DFT results

Formula; Space group; Case; Method; Remark; Isotropic part of the ²⁹Si hyperfine tensor [MHz]; A_dip(²⁹Si) (A∥ = A_iso + 2A_dip) [MHz]
diamond cubic Si; Fd-3m; Y on Si's site, charge 0, spin 1/2, about C1 symmetry, nucleus: Si with 3 Si at 2.30 to 2.34 Å and 1 Y at 2.70 Å, 5.12 Å from the atom with the most spin; DD-PBE0 on HSE06 geometries; "sensitive to the k-mesh; the isotropic part lacks core polarization"; -20.5; -12.3